Simulation summary

| formula | case | theory | result |
|---|---|---|---|
| corundum (aluminum oxide) | substitutional Fe on the Al site, charge 0, spin 5/2, about C3 symmetry, nucleus: Al with 6 O at 1.86 to 1.97 Å, 2.71 Å from the atom with the most spin | DFT-HSE06 | quadrupole coupling eQVzz/h of ²⁷Al 2.10 MHz; field-gradient asymmetry η 0.00; net spin on the atom (in its Voronoi cell) -0.001 electrons; net p spin on the atom (in its PAW sphere) -0.001 electrons |
| aluminum nitride | substitutional As on the N site, charge +1, spin 1/2, about C3v symmetry, nucleus: Al with 3 N at 1.85 to 1.86 Å and 1 As at 2.47 Å, 2.47 Å from the atom with the most spin | r²SCAN on HSE06 geometries | quadrupole coupling eQVzz/h of ²⁷Al 17.7 MHz; net spin on the atom (in its Voronoi cell) 0.071 electrons |